Simulation summary

tetragonal tungstic oxide [P4/nmm], neutral V$_\text{O}$ defect (next to 1 W), 32-atom cell, W-rich by DFT (PBE) -> formation energy 1.0 eV
SiV2MoO10 [P-4] by LDA+U (remark: doubtful) -> hole mass (harmonic mean over directions) 3.114 m_e
PtNiSi [P3m1], (11-20) surface, 7.8 Å film by DFT (PBE) -> density of states within about 0.2 eV of the Fermi level 0.568 states/eV per atom
tetragonal copper zinc tin sulfide [I$\bar{4}$], Nb$_\text{Sn}$ defect, 1 in 4 by PET-OMat-S+D3(BJ) (machine-learned potential) -> substitution energy -0.5 eV
4H-Ge [P63/mmc], (0001) surface, 6.7 Å film, hydrogen-capped by DFT (PBEsol) -> surface energy relative to the bulk and H2 molecules 0.187 J/m²
cubic Nb$_{6}$HgSn [Pm$\bar{3}$] by SevenNet-l3i5 (machine-learned potential) -> volume 19 Å³/atom
trigonal TaNbN [P3m1], Se$_\text{N}$ defect, 1 in 9 by SCAN -> density of states within about 0.4 eV of the Fermi level 0.464 states/eV per atom
hexagonal tungsten disulphide [P6$_{3}$/mmc] by hybrid DFT (HSE06) -> computed smallest direct gap 2.345 eV; vs measured: smallest direct gap 1.98 eV (300 K, A exciton transition energy, exciton binding not added)
hexagonal WMoS$_{4}$ [P$\bar{6}$m2], Sb$_\text{W}$ defect, 1 in 4 by r²SCAN+rVV10 (remark: doubtful: it includes the strain energy of another functional's geometry) -> substitution energy 5.7 eV
BiSb$_{3}$Te$_{6}$, neutral V$_\text{Te}$ defect (site 6 of 6) in a sheet, 20-atom cell, from the pure elements by PBE+D3 (remark: doubtful: it includes the strain energy of another functional's geometry) -> formation energy 1.4 eV
rhombohedral In$_{4}$AlP$_{5}$ [R3m] by GFN1-xTB (tight binding) -> bulk modulus 68 GPa
monoclinic Cd$_{4}$Se$_{2}$STe [Pm] by PET-OMat-S (machine-learned potential) -> bulk modulus 43 GPa
α-caesium chloride, (1 1 0) surface, 14.1 Å film by PBE+D4 -> ionization energy 5.4 eV; vs measured: CsCl (Pm-3m): ionisation energy 7.71 eV (photoelectric threshold)
hexagonal gallium(II) selenide [P$\bar{6}$m2], two-dimensional structure, 1 layer by PET-OMAD-S+D3(BJ) (machine-learned potential) -> cleavage energy 0.5 J/m2
orthorhombic ZrPtSi [Pnma], (0 0 1) surface, 18.8 Å film by PW91 -> computed band gap 0.0 eV
trigonal MnFeSe$_{2}$ [P$\bar{3}$m1], (11$\bar{2}$0) surface, 5.7 Å film by DFT (PBE) -> density of states within about 0.2 eV of the Fermi level 0.871 states/eV per atom, spin polarisation near the Fermi level -15.26 %, largest spin moment on one atom 3.772 μB